Computed values

We ran HISS on a C vacancy with added 2 H near the interface of SiO2 on the polar faces of 4H-SiC (at a depth of 3.8 Å in 4H-SiC, measured from interface 1 between its Si face (0001) and SiO2) (remark: one site in one model; not checked against measurements) and found that its ΔE_rxn of passivation by atom exchange with molecular H2 (< 0 if exothermic, mid-gap Fermi level in 4H-SiC) is -0.51 eV.

When an N dangling bond (backed by two Si) with added H near the interface of SiO2 on Si3N4 (model 2) (1.6 Å into the amorphous Si3N4 from interface 2) is calculated with HSE (remark: one site in one model; a lower structure may be missing; not checked against measurements), the passivation reaction energy referenced to H2 molecules, with the Fermi level at mid-gap of amorphous Si3N4 (negative = exothermic) is -1.54 eV.